First-principles data

C14H15O22S4Sc3 in P-1, triclinic; r2SCAN+rVV10; 3d-projected electron count per Sc site in the occupied bands 1.1; occupied Sc 3d band center relative to the valence band maximum -3.35 eV; 1s-projected electron count per H site in the occupied bands 0.5; occupied H 1s band center relative to the valence band maximum -5.70 eV; 2p-projected electron count per C site in the occupied bands 2.7; occupied C 2p band center relative to the valence band maximum -4.44 eV